DFT results

beta-silicon nitride (space group P6_3/m), Si(N)-B(Si), C1 geometry, q = +1 | DFT (r2SCAN) | mean separation of the defect's boron atom from 3 neighbouring nitrogen atoms: 1.528 Å | net integrated spin magnetization: 1 μ_B
clean Mo(110), reaction Mo(cht)(CO)3 → Mo(cht)(CO)2* + CO* (Mo(cht)(CO)3 = tricarbonyl(cycloheptatriene)molybdenum) at a full inhibitor layer of butanethiol (bound by BuSH → C4H9S* + ½ H2; 5.9 per nm²), less one molecule per cell,, 10 Pa gas pressure, 1.54 nm² cell | transition-state theory on rev-vdW-DF2//r2SCAN+rVV10 (remark: not checked against measurements; a higher saddle may lie on the way; a spectator ligand has slipped on or left its metal; from a constrained structure, not a true saddle; other bonds change too; the inhibitors move aside, over an unknown barrier; the top may be a constrained point on the way into the layer; with estimated vibrations) | log10(r_net / s⁻¹) per site at 150 °C, competing reactions neglected: -26.4 | log10(r_net / s⁻¹) per site at 250 °C, competing reactions neglected: -22.1 | log10(r_net / s⁻¹) per site at 350 °C, competing reactions neglected: -19.1
InGaZnO4 in the amorphous phase, O atom (bonded to 3 In and 1 Ga; 2.56 Å from the defect) at interstitial H (charge -1; as H on metal; nearest metals In at 1.8 Å, In at 1.8 Å, Ga at 2.7 Å, Ga at 3.1 Å and In at 3.2 Å) | LAK on r2SCAN geometries (remark: such values missed their lab check; a learned potential made the glass; usually not the lowest form at this charge; the sign means little, as η is near 1) | oxygen-17 quadrupolar coupling C_Q: 2.51 MHz
OH-terminated MgO(111) (initial bridging hydroxyl density 13.1 nm⁻²) with 13.1 OH/nm² exchanged for Cl, reaction OH(surface) + 1/2 Cl2(g) → Cl(surface) + 1/2 O2(g) + 1/2 H2(g), surface unit cell of 0.92 nm² | r2SCAN+rVV10 (remark: not checked against measurements; a rebuilt layer, which a real surface needn't reach) | mean energy change of the reaction on going from zero to this coverage: 1.88 eV
monoclinic HfO2 (space group P21/c), interstitial Ta, charge 0, spin 1/2, about C1 symmetry, nucleus: Ta with 6 O at 2.07 to 2.35 Å and 3 Hf at 2.60 to 2.83 Å, part of the defect and with the most spin | r2SCAN on HSE06 geometries (remark: transition-metal guests' couplings missed their lab check; the orbital term is left out, and may be large; the isotropic part lacks core polarization; in a test radical the isotropic part was over 25% off the all-electron value) | axial component b of the ¹⁸¹Ta hyperfine tensor (A∥ = A_iso + 2b): 102 MHz
S_Si at the CoSi2(111)/Ti(0001) coincidence interface (Si-terminated CoSi2), most stable site, one solute atom per 0.86 nm², matched at 7:12 surface cells, rotated by 10.9°, Ti strained by -2.2% and -2.2% | DFT (r2SCAN) (remark: an idealized interface, with no sites tried inside the Ti; the partner has distorted; the host has moments that may be an artifact; the interface was relaxed in a higher electronic state) | shortest S–Co interatomic distance involving the solute: 2.26 Å | shortest S–Ti interatomic distance involving the solute: 2.30 Å | shortest S–Si interatomic distance involving the solute: 2.85 Å | Bader charge on the S solute atom: -1.34 e | Hirshfeld magnetic moment of the S solute: 0.01 μ_B | sulfur solute atomic volume from Voronoi analysis: 13.0 Å3
diamond cubic silicon (space group Fd-3m), H(i)-Ag(Si), spin-1/2 center with charge -1, near-Cs symmetry | PBEsol on HSE06 geometries (remark: not fully relaxed) | sum of Ag atomic spin populations: 0.13 electrons | sum of H atomic spin populations: 0.02 electrons | sum of Si atomic spin populations: 0.85 electrons
thermal atomic layer deposition of Ru on Ru(0001) from Ru(Me-amd)2(CO)2 and HCHO, with the metal precursor dosed first, doses: 10 Pa for 2 s then 100 Pa for 10 s, with 5 s purges, Me-amd: N,N'-dimethylacetamidinate | a mean-field microkinetic model on optB88-vdW//rev-vdW-DF2 (worse than guessing on published processes) (remark: this model missed its lab check; the model has no sink for the precursor's carbon, so any that stays limits growth; self-limited growth, with solid C favoured) | net Ru deposition per ALD cycle at 300 °C: 0.72 atoms/nm² | net Ru deposition per ALD cycle at 400 °C: 0.35 atoms/nm²
a parallel bilayer of H-MoTe2 sliding from AbA BcB to AbA CaC stacking, at +4% biaxial strain, sites lettered from the bottom, anions in capitals | optB86b-vdW (remark: not checked against measurements; sensitive to the choice of valence shells) | interlayer BE: 24.61 meV Å⁻² | interlayer slip barrier: 27.43 meV per unit cell | interlayer slip barrier per unit interface area: 2.366 meV Å⁻² | maximum interlayer shear stress: 569 MPa
amorphous In-Ga-Zn oxide (In:Ga:Zn = 1:1:4), Zn atom (bonded to 3 O; to 4 O without the defect; 1.82 Å from the defect) at an O vacancy (charge 0; the missing O was bonded to 1 Ga and 2 Zn; nearest metals Zn at 1.5 Å, Ga at 1.6 Å, Zn at 1.8 Å, Zn at 3.4 Å and In at 3.6 Å) | DFT (r2SCAN) (remark: such values missed their lab check; a learned potential made the glass) | ⁶⁷Zn quadrupolar coupling constant C_Q: -13.4 MHz | asymmetry parameter of the nuclear quadrupole interaction: 0.76
reaction HCl* → Cl* + H* on Si-terminated tetragonal MoSi2(112) precovered with 4.8 Si per nm², 1.24 nm² surface supercell | harmonic transition-state theory on RPBE//rev-vdW-DF2 | log10 of the forward rate constant in s⁻¹ at 200 °C: 11.2 | log10 of the forward rate constant in s⁻¹ at 300 °C: 11.3 | log10 of the forward rate constant in s⁻¹ at 400 °C: 11.3 | log10 of the probability of reaction per surface impingement from the gas at 300 °C: -3.6
orthorhombic TiNi2Cu (space group Pmmn), cell chosen so that a < b | hybrid DFT (HSE06) (remark: not checked against measurements) | ballistic conductance per unit area across the (111) plane: 0.619 ×10¹⁵ S/m² | ballistic conductance per area, mean over all planes: 0.629 ×10¹⁵ S/m²